Compound; Symmetry; Theory; Lowest optical phonon at the zone centre (negative if imaginary) [cm⁻¹]
Hf2CaBaO6; Imm2, #44; MACE-MPA-0 (machine-learned potential); -58.24